Q: What does HSE06+D3(BJ) give for C18H12N4 (P-1)?
A: The computed direct gap Eg,dir is 2.183 eV.

As measured, SiO2 (amorphous) has an electron mass of 0.5 m_e (film, tunnelling effective mass, thermally grown thin oxide, Fowler-Nordheim tunnelling).
Q: What does PBEsol give for coesite (SiO2) (C2/c) (+1.6% biaxial strain in the (010) plane)?
A: The CBM effective mass is 0.47 m_e.

Task: estimate the r2SCAN+SOC result for hexagonal Na2Ga2GeSn (P-6m2) (remark: doubtful).
Answer: density of states N(E) averaged over approximately EF ± 0.2 eV 0.325 states/eV per atom

Task: estimate the N12 result for tetragonal MgV2O4 (I41/amd) (2.5 GPa).
Answer: magnetic moment per atom 0.00 μB/atom